first intermediate in silicon nitride wet etching, modeled as aqueous Si-N hydrolysis of the SiF₃-NH₂ cluster with assistance from H₃PO₄, 3 further explicit waters, etchant at 1 mol/L, associative path; at this point: adduct
functional: B3LYP-D4/C-PCM
internuclear distance of the scissile Si–N bond to the leaving group: 1.737 Å
interatomic distance between Si and O in the new bond: 1.730 Å
angle between the newly formed bond and the leaving-group bond: 119 degrees

second intermediate in the aqueous cleavage of the Si-N bond of Si(NH2)3-NHSi(OH)3 (a cluster model of silicon nitride) by HF with H3O⁺, 3 further explicit waters, etchant at 1 mol/L, its parts already together, associative path; at this point: adduct
functional: B3LYP-D4/C-PCM
internuclear distance of the scissile Si–N bond to the leaving group: 1.791 Å